Computed values

Calculations on TaPd in P4/mmm with optB88-vdW yield an in-plane ρ0 × λ (⊥ c) of 7.006 10⁻¹⁶ Ω m² and a ρ0 × λ (∥ c) of 7.885 10⁻¹⁶ Ω m².

With DFT (PBEsol), we obtain for tetragonal Ti₃WNi₂ in P4/mmm an in-plane ρ0 × λ (⊥ c) of 6.837 10⁻¹⁶ Ω m², a ρ0 × λ (∥ c) of 13.42 10⁻¹⁶ Ω m², a ν (Hill average) of 0.358, a polycrystalline longitudinal sound velocity of 5.364 km/s, a S-wave velocity of the polycrystalline material of 2.521 km/s and a θD^el of 350.6 K.

With DFT (PBEsol), we obtain for tetragonal CaPdZnGa₂ in I4̄m2 an in-plane ρ0 × λ (⊥ c) of 9.584 10⁻¹⁶ Ω m², a ρ0 × λ (∥ c) of 10.62 10⁻¹⁶ Ω m², a ν (Hill average) of 0.369, a polycrystalline longitudinal sound velocity of 4.100 km/s, a S-wave velocity of the polycrystalline material of 1.868 km/s and a θD^el of 237.4 K.

With DFT (PBEsol), we obtain for hexagonal SrPt₂Ag₃ in P6/mmm an in-plane ρ0 × λ (⊥ c) of 17.43 10⁻¹⁶ Ω m², a ρ0 × λ (∥ c) of 10.44 10⁻¹⁶ Ω m², a ν (Hill average) of 0.323, a polycrystalline longitudinal sound velocity of 3.905 km/s, a S-wave velocity of the polycrystalline material of 1.998 km/s and a θD^el of 247.1 K.

With DFT (r2SCAN), we obtain for tetragonal RePt₃ in I4/mmm an in-plane ρ0 × λ (⊥ c) of 6.598 10⁻¹⁶ Ω m² and a ρ0 × λ (∥ c) of 16.03 10⁻¹⁶ Ω m².

Calculations on hexagonal MoAs in P6̄m2 (-2% [0001] uniaxial strain) with rMS-RPBEl yield an in-plane ρ0 × λ (⊥ c) of 13.66 10⁻¹⁶ Ω m², a ρ0 × λ (∥ c) of 10.44 10⁻¹⁶ Ω m², an energy relative to the unstrained structure of 6.173 meV per atom and a stress along the uniaxial loading direction (positive for tension) of -6.222 GPa.

Calculations on tetragonal ScHfZnCd in P4mm with DFT (r2SCAN) yield an in-plane ρ0 × λ (⊥ c) of 17.16 10⁻¹⁶ Ω m² and a ρ0 × λ (∥ c) of 19.32 10⁻¹⁶ Ω m².

Calculations on Y3Sb2Se in P-3m1 with DFT (PBEsol) yield an in-plane ρ0 × λ (⊥ c) of 22.79 10⁻¹⁶ Ω m², a ρ0 × λ (∥ c) of 39.64 10⁻¹⁶ Ω m², a ν (Hill average) of 0.253, a polycrystalline longitudinal sound velocity of 4.553 km/s, a S-wave velocity of the polycrystalline material of 2.618 km/s and a θD^el of 289.4 K.

Calculations on tetragonal IrRh₃ in I4/mmm with DFT (r2SCAN) yield an in-plane ρ0 × λ (⊥ c) of 4.004 10⁻¹⁶ Ω m² and a ρ0 × λ (∥ c) of 4.355 10⁻¹⁶ Ω m².

Calculations on trigonal RhCu₂Al₃ in P3̄m1 with DFT (PBEsol) yield an in-plane ρ0 × λ (⊥ c) of 10.75 10⁻¹⁶ Ω m², a ρ0 × λ (∥ c) of 16.60 10⁻¹⁶ Ω m², a ν (Hill average) of 0.323, a polycrystalline longitudinal sound velocity of 6.058 km/s, a S-wave velocity of the polycrystalline material of 3.098 km/s and a θD^el of 439.6 K.

With DFT (PBEsol), we obtain for rhombohedral Y₂Ir₃Zn in R3̄m an in-plane ρ0 × λ (⊥ c) of 14.88 10⁻¹⁶ Ω m², a ρ0 × λ (∥ c) of 12.95 10⁻¹⁶ Ω m², a ν (Hill average) of 0.335, a polycrystalline longitudinal sound velocity of 4.511 km/s, a S-wave velocity of the polycrystalline material of 2.249 km/s and a θD^el of 290.1 K.

With DFT (PBEsol), we obtain for rhombohedral TaPdS₂ in R3̄m (using the VPdS₂ cell parameters) an in-plane ρ0 × λ (⊥ c) of 14.67 10⁻¹⁶ Ω m² and a ρ0 × λ (∥ c) of 43.21 10⁻¹⁶ Ω m².

Calculations on tetragonal TiZrCu in I4mm with DFT-LDA yield an in-plane ρ0 × λ (⊥ c) of 14.38 10⁻¹⁶ Ω m² and a ρ0 × λ (∥ c) of 18.80 10⁻¹⁶ Ω m².

With DFT (r2SCAN), we obtain for tetragonal MgZr₂Ge in P4/mmm an in-plane ρ0 × λ (⊥ c) of 10.20 10⁻¹⁶ Ω m² and a ρ0 × λ (∥ c) of 12.12 10⁻¹⁶ Ω m².

Calculations on Ag (-0.8% [111] uniaxial strain) with AM05 yield an in-plane ρ0 × λ (⊥ c) of 8.395 10⁻¹⁶ Ω m², a ρ0 × λ (∥ c) of 8.327 10⁻¹⁶ Ω m², an energy relative to the unstrained structure of 0.505 meV per atom and a stress along the uniaxial loading direction (positive for tension) of -1.207 GPa.

With DFT (PBEsol), we obtain for tetragonal BaAuZn₂Sn in I4mm an in-plane ρ0 × λ (⊥ c) of 14.84 10⁻¹⁶ Ω m², a ρ0 × λ (∥ c) of 17.85 10⁻¹⁶ Ω m², a ν (Hill average) of 0.324, a polycrystalline longitudinal sound velocity of 3.397 km/s, a S-wave velocity of the polycrystalline material of 1.734 km/s and a θD^el of 202.4 K.

With DFT (PBEsol), we obtain for BaAg2Al in R-3m (on the lattice of BaCu2Al) an in-plane ρ0 × λ (⊥ c) of 10.51 10⁻¹⁶ Ω m² and a ρ0 × λ (∥ c) of 29.89 10⁻¹⁶ Ω m².

With DFT (r2SCAN), we obtain for hexagonal MoRuGe in P6̄m2 an in-plane ρ0 × λ (⊥ c) of 13.11 10⁻¹⁶ Ω m² and a ρ0 × λ (∥ c) of 16.17 10⁻¹⁶ Ω m².

With DFT (r2SCAN), we obtain for Sc2AsTe in R-3m an in-plane ρ0 × λ (⊥ c) of 14.49 10⁻¹⁶ Ω m² and a ρ0 × λ (∥ c) of 37.25 10⁻¹⁶ Ω m².

Calculations on HfTa2Mo in P4/mmm (on the lattice of TiTa2Mo) with DFT (PBEsol) yield an in-plane ρ0 × λ (⊥ c) of 4.898 10⁻¹⁶ Ω m² and a ρ0 × λ (∥ c) of 7.224 10⁻¹⁶ Ω m².

Calculations on W2Rh3Zn in P4/mmm with DFT (PBEsol) yield an in-plane ρ0 × λ (⊥ c) of 7.523 10⁻¹⁶ Ω m², a ρ0 × λ (∥ c) of 10.06 10⁻¹⁶ Ω m², a ν (Hill average) of 0.283, a polycrystalline longitudinal sound velocity of 5.523 km/s, a S-wave velocity of the polycrystalline material of 3.039 km/s and a θD^el of 418.1 K.

With DFT (r2SCAN), we obtain for hexagonal SrCuGe in P6̄m2 an in-plane ρ0 × λ (⊥ c) of 11.28 10⁻¹⁶ Ω m².

Calculations on tetragonal LaScRu in P4/nmm with DFT (PBEsol) yield an in-plane ρ0 × λ (⊥ c) of 20.76 10⁻¹⁶ Ω m², a ρ0 × λ (∥ c) of 17.20 10⁻¹⁶ Ω m² and a ν (Hill average) of 0.377.

With GAM, we obtain for rhombohedral Mo₂C in R3̄m an in-plane ρ0 × λ (⊥ c) of 7.092 10⁻¹⁶ Ω m² and a ρ0 × λ (∥ c) of 12.13 10⁻¹⁶ Ω m².

With DFT (PBEsol), we obtain for tetragonal Cu₃Ni in I4/mmm an in-plane ρ0 × λ (⊥ c) of 8.545 10⁻¹⁶ Ω m² and a ρ0 × λ (∥ c) of 7.298 10⁻¹⁶ Ω m².

Calculations on Ti3WPt2 in P4/mmm with DFT (PBEsol) yield an in-plane ρ0 × λ (⊥ c) of 8.065 10⁻¹⁶ Ω m², a ρ0 × λ (∥ c) of 13.32 10⁻¹⁶ Ω m², a ν (Hill average) of 0.367, a polycrystalline longitudinal sound velocity of 4.729 km/s, a S-wave velocity of the polycrystalline material of 2.167 km/s and a θD^el of 292.4 K.

Calculations on tetragonal TaV₂ in I4/mmm with DFT (PBEsol) yield an in-plane ρ0 × λ (⊥ c) of 4.487 10⁻¹⁶ Ω m² and a ρ0 × λ (∥ c) of 8.370 10⁻¹⁶ Ω m².

Calculations on Zr4Al in I4/m with DFT (PBEsol) yield an in-plane ρ0 × λ (⊥ c) of 12.80 10⁻¹⁶ Ω m², a ρ0 × λ (∥ c) of 9.250 10⁻¹⁶ Ω m², a ν (Hill average) of 0.338, a polycrystalline longitudinal sound velocity of 4.895 km/s, a S-wave velocity of the polycrystalline material of 2.419 km/s and a θD^el of 293.6 K.

With DFT (PBEsol), we obtain for tetragonal NbVC in P4/nmm an in-plane ρ0 × λ (⊥ c) of 9.287 10⁻¹⁶ Ω m², a ρ0 × λ (∥ c) of 16.46 10⁻¹⁶ Ω m², a ν (Hill average) of 0.245, a polycrystalline longitudinal sound velocity of 8.006 km/s, a S-wave velocity of the polycrystalline material of 4.650 km/s and a θD^el of 671.9 K.

Calculations on hexagonal La₂Pd₂GeAs in P6̄m2 with DFT (PBEsol) yield an in-plane ρ0 × λ (⊥ c) of 19.97 10⁻¹⁶ Ω m², a ρ0 × λ (∥ c) of 23.91 10⁻¹⁶ Ω m², a ν (Hill average) of 0.339, a polycrystalline longitudinal sound velocity of 4.241 km/s, a S-wave velocity of the polycrystalline material of 2.091 km/s and a θD^el of 249.4 K.

With AM05, we obtain for tetragonal AuCd in P4/mmm an in-plane ρ0 × λ (⊥ c) of 9.160 10⁻¹⁶ Ω m² and a ρ0 × λ (∥ c) of 9.026 10⁻¹⁶ Ω m².

With optB88-vdW, we obtain for Pd (-1.6% [111] uniaxial strain) an in-plane ρ0 × λ (⊥ c) of 4.582 10⁻¹⁶ Ω m², a ρ0 × λ (∥ c) of 3.765 10⁻¹⁶ Ω m², an energy relative to the unstrained structure of 1.951 meV per atom and a stress along the uniaxial loading direction (positive for tension) of -2.704 GPa.